DFT results

According to DFT-LDA, Zn2SSe (space group P3m1) (+2% uniaxial strain along [11-20]) has a lowest optical phonon at the zone centre (negative if imaginary) of 59.78 cm⁻¹.
According to DFT (PBEsol), a two-dimensional structure of WMoS₄ (uniaxial strain εyy = +3%, y in-plane and ⊥ shortest lattice vector) has a lowest optical phonon at the zone centre (negative if imaginary) of 138.0 cm⁻¹.
At the DFT (PBEsol) level, Sn3N4 (space group P31c) shows a lowest optical phonon at the zone centre (negative if imaginary) of 56.86 cm⁻¹.
According to GFN1-xTB (tight binding), WSSe (space group P-6m2) (-2.4% biaxial strain in the (0001) plane, other dimensions held) has a lowest optical phonon at the zone centre (negative if imaginary) of 18.61 cm⁻¹.
At the DFT (PBE) level, hexagonal LaAg₂ (space group P6/mmm, hexagonal) shows a lowest optical phonon at the zone centre (negative if imaginary) of 73.99 cm⁻¹.
According to PET-OMat-S (machine-learned potential), orthorhombic TiHf₂TaO₈ (space group Pmmm, orthorhombic) has a lowest optical phonon at the zone centre (negative if imaginary) of -52.88 cm⁻¹.
According to MACE-MPA-0 (machine-learned potential), orthorhombic HfZr₂S₆ (space group Immm, orthorhombic) has a lowest optical phonon at the zone centre (negative if imaginary) of 10.80 cm⁻¹.
According to PET-OMat-S (machine-learned potential), cubic NaLiV₄O₈ (space group F4̄3m, cubic) has a lowest optical phonon at the zone centre (negative if imaginary) of -824.9 cm⁻¹.
According to SevenNet-l3i5 (machine-learned potential), trigonal Sc₂InGaO₆ (space group P3̄m1, trigonal) has a lowest optical phonon at the zone centre (negative if imaginary) of 59.59 cm⁻¹.
At the rev-vdW-DF2 level, trigonal WNbS₂Se₂ (space group P3m1, trigonal) shows a lowest optical phonon at the zone centre (negative if imaginary) of 23.68 cm⁻¹.
At the DFT (PBE) level, BaSi2 (space group P-3m1) (on the lattice of CaSi2) shows a lowest optical phonon at the zone centre (negative if imaginary) of 173.9 cm⁻¹.
At the DFT (PBEsol) level, zincblende boron phosphide (space group F4̄3m, cubic) (uniaxially strained by -0.5% along [111]) shows a lowest optical phonon at the zone centre (negative if imaginary) of 812.7 cm⁻¹ and a mean electronic relative permittivity of 9.304. When unstrained BP (zincblende, F-43m) is measured, the electronic permittivity is 8.6.
According to PET-OMat-S (machine-learned potential), Au2ClI (space group R-3m) has a lowest optical phonon at the zone centre (negative if imaginary) of -87.90 cm⁻¹.
At the PET-OMAD-S (machine-learned potential) level, zinc-blende HgSe (space group F-43m) (+1.5% biaxial strain in the (001) plane, other dimensions held) shows a lowest optical phonon at the zone centre (negative if imaginary) of 114.8 cm⁻¹.
According to DFT (PBE), rhombohedral NaSbSSe (space group R3m, rhombohedral) has a lowest optical phonon at the zone centre (negative if imaginary) of 62.06 cm⁻¹.
According to DFT (PBE), lonsdaleite (carbon) (space group P6₃/mmc, hexagonal) (under biaxial strain of +2% in the (0001) plane) has a lowest optical phonon at the zone centre (negative if imaginary) of 519.8 cm⁻¹.